Simulation summary

Within B3LYP-D4/C-PCM with no outer waters, aqueous [Hf(C4H6NO4)(OH)3(H2O)2] (distorted octahedral, singlet, ligand bound by 1 carboxyl O, protonated at amine N; ligand, in any protonation state: L-aspartate) is found to have a Hf–O(carboxyl) bond length of 2.172 Å, a hafnium–hydroxide bond length of 2.006 Å, a minimum Hf–O(H2O) bond distance of 2.305 Å and a max. hafnium–water bond length r(Hf–Ow) of 2.332 Å.